an Cu atom occupying an Hf site in amorphous Hf41Si11N48 (mean of the per-site values) was studied in r2SCAN (remark: not checked against measurements; a learned potential made the glass; some hops differ from the host atom's; sites were chosen for an easy hop of the host's atom), where its binding energy of the solute–V_Hf pair at neighbouring sites (positive = bound) equals -0.60 eV and its vacancy-mechanism activation energy referenced to Hf self-diffusion, ΔEm − Eb with Eb positive for attraction equals -0.53 eV.
an Al atom occupying an Hf site in amorphous Hf41Si11N48 (mean of the per-site values) was studied in RPBE on r2SCAN geometries (remark: not checked against measurements; a learned potential made the glass; some hops differ from the host atom's; sites were chosen for an easy hop of the host's atom), where its binding energy of the solute–V_Hf pair at neighbouring sites (positive = bound) equals -0.26 eV.